Simulation summary

Compound & Space group & Functional & Volume [Å3/atom] \\
\hline
TiCu3Zn4 & P4/mmm & PBEsol & 13.0 \\